First-principles data

- OZr3 in No. 167: HLE17 density of states N(E) averaged over approximately E_F ± 0.4 eV 0.708 states/eV per atom
- In4PdSr in No. 11, Ni_Pd, substitution level 1/4: HSE06 density of states N(E) averaged over approximately E_F ± 0.4 eV 0.340 states/eV per atom
- AgAs2Cs4Cu in No. 12: PET-MAD-S 1.6 (machine-learned potential) bulk elastic modulus 17 GPa
- HfMg3Mn2N6 in No. 12: SevenNet-l3i5 (machine-learned potential) (remark: not the ground state) bulk elastic modulus 207 GPa
- As2Cr in No. 36, (0 1 0) surface plane, d_slab = 5.7 Å: r2SCAN calculated electronic band gap 0.00 eV
- In4N3P in No. 6, As_N (site 2 of 3), substitution level 1/12: PBEsol+D3(BJ) (remark: doubtful: it includes the strain energy of another functional's geometry) substitutional energy 0.74 eV
- LiMgRh2Zn2 in No. 1: r2SCAN density of states N(E) averaged over approximately E_F ± 0.4 eV 0.359 states/eV per atom, mixing energy relative to MgRhZn and LiRhZn in the Amm2 structure 2.078 meV/atom
- La3Cr2N6 in I4/mmm, (101) surface, 11.2 Å film: vdW-DF E_vac − E_F 3.39 eV